Calculated properties

DFT-HSE06 predicts that monoclinic NiPtRu₄ (space group Pm, No. 6) has an electronic density of states near the Fermi level (within about 0.4 eV) of 0.801 states/eV per atom.